First-principles data

Task: estimate the RPBE ΔSCF on r2SCAN+rVV10 geometries result for a Cl atom (bonded to Zr; accepting an H bond from O; one of 4 alike) of intact adsorbed ZrCl4 on TiN(111), with a full layer of O in the places of the next N, and H on one O in three (coverage 1.08 per nm²) (remark: its lab check passed, but had no case like this; an idealized termination).
Answer: Cl 2p3/2 binding energy (referenced to the Fermi level, calibrated to one measured line) 198.53 eV